Simulation summary

We ran rev-vdW-DF2//r2SCAN+rVV10 on the reaction MoCl5 → MoCl4* + Cl* on aminated (001) facet of monoclinic HfO2 with bridge sites occupied by NH2 at 3.8 groups/nm² and OH at 3.8 groups/nm² (1.06 nm² cell) (remark: r2SCAN+rVV10 missed its lab check on barriers; a higher saddle may lie on the way; an unconfirmed saddle; the adsorbed molecule has a nearly broken bond; the saddle may be that of another motion; the slab has a lower form) and found that its reaction barrier from the adsorbed state is 0.11 eV.